Simulation summary

According to r²SCAN, C on P's site next to Zn on In's site in zinc-blende InP (space group F-43m) (remark: C_P–Zn_In(+2) can rearrange into a lower defect; the host may rearrange around C_P–Zn_In(+2)) has a metastable double donor level (+/2+) above Ev of -0.13 eV.

At the HSE06 level, the calcium-lanthanum pair (Ca_Zr–La_Zr) in monoclinic zirconium dioxide shows a metastable triple acceptor level (3-/2-) above Ev of 1.34 eV and a metastable triple acceptor level (3-/2-) below Ec of 3.87 eV.